Calculated properties

[r2SCAN meta-GGA] chalcopyrite CuAlSe₂ (remark: signs depend on the cell's orientation): r41 (ionic) = -0.59 pm/V, r63 (ionic) = -0.46 pm/V
[r2SCAN meta-GGA] CaInAlF6 (space group P312) (remark: signs depend on the cell's orientation): r22 (ionic) = 0.16 pm/V, r41 (ionic) = 0.33 pm/V
[r2SCAN meta-GGA] tetragonal AgCuAl₂S₄ (space group I4̄2m) (remark: signs depend on the cell's orientation): r63 (ionic) = 0.25 pm/V, r41 (ionic) = 0.69 pm/V
[r2SCAN meta-GGA] tetragonal BeAl₂SiN₄ (space group I4̄2m) (remark: signs depend on the cell's orientation): r41 (ionic) = -0.77 pm/V, r63 (ionic) = -0.65 pm/V